Formula	Case	Functional	Remark	(+4/0) charge transition level above the VBM of amorphous HfO$_{2}$ [eV]
O vacancy with 2 neighboring O replaced by 2 N, near the a-HfO$_{2}$/a-SiO$_{2}$ interface	0.3 Å into the amorphous HfO2 from interface 1	HISS	one site in one model; involves a charge at which two N have bonded as N2 or its anion; the defect moves or rebonds away from this site; includes a wider rearrangement of the stack; an unsure charge correction; the same calculation in HSE06 missed its lab check	2.73